When Ca1 Cd1 Cl2 H2 O2 (space group P3m1, trigonal) (3 + 3 superlattice) is calculated with GGA-PBE, the mean electron effective mass is 0.52 m_e.
We ran GGA-PBEsol on Al1 As1 Ga1 P1 (space group Pmm2, orthorhombic) (1 + 1 superlattice) and found that its mean electron effective mass is 0.31 m_e.
We ran GGA-PBEsol on cubic perovskite MgRbF3 (space group Pm-3m) and found that its mean electron effective mass is 0.46 m_e.
We ran GLLB-SC on ordered Zn0.5Hg0.5S (space group P3m1, trigonal) and found that its mean electron effective mass is 0.12 m_e.
When Ag2 Al1 In1 Te4 (space group I-4, tetragonal) (1 + 1 superlattice) is calculated with r²SCAN, the mean electron effective mass is 0.11 m_e.
We ran r²SCAN on Br4 Cl1 Cs2 I1 Sn2 (space group P4/mmm, tetragonal) (2 + 2 superlattice) and found that its mean electron effective mass is 0.15 m_e.
When defect chalcopyrite HgAl2S4 is calculated with GGA-PBEsol, the mean electron effective mass is 0.25 m_e.
When matlockite-type BaFBr is calculated with GLLB-SC, the mean electron effective mass is 0.51 m_e.
When ordered AlAs0.5P0.5 (space group P3m1, trigonal) (1 + 1 superlattice) is calculated with GGA-PBE (remark: doubtful), the mean electron effective mass is 0.33 m_e.
We ran GGA-PBEsol on Li2 Nb2 O7 Sr1 (space group I4/mmm, tetragonal) and found that its mean electron effective mass is 0.40 m_e.
We ran GGA-PBEsol on rocksalt barium monoselenide (space group Fm-3m, cubic) and found that its mean electron effective mass is 0.38 m_e.
When Ge1 O8 Si2 Sn1 (space group P-4m2, tetragonal) (2 + 2 superlattice) is calculated with LDA, the mean electron effective mass is 0.83 m_e.
We ran rSCAN on Cd2 O8 S1 Se1 (space group Amm2, orthorhombic) (1 + 1 superlattice) and found that its mean electron effective mass is 0.42 m_e.
When Al2 Cs1 F8 K1 (space group P-4m2, tetragonal) (1 + 1 superlattice) is calculated with r²SCAN, the mean electron effective mass is 0.57 m_e.
We ran revTPSS on Cd1 Hg1 S4 Zn2 (space group P3m1, trigonal) (1 + 1 superlattice) and found that its mean electron effective mass is 0.13 m_e.
We ran r²SCAN on HgPbMg2Se4 (space group P3m1) (3 + 3 superlattice) and found that its mean electron effective mass is 0.19 m_e.